Compound; Case; Functional; Remark; ε(-1/-2) − E_VBM, Si₀.₅Ge₀.₅ [eV]
an O vacancy with added NH near the interface of SiO2 on Si0.5Ge0.5(001) strained to Si; 0.3 Å into the Si0.5Ge0.5 from interface 1; r2SCAN; "one site in one model; a metastable level in HSE06; the passivant doesn't stay bonded at the defect; its rebonding leaves an atom further out short of a bond; the same calculation in HSE06 missed its lab check"; 0.36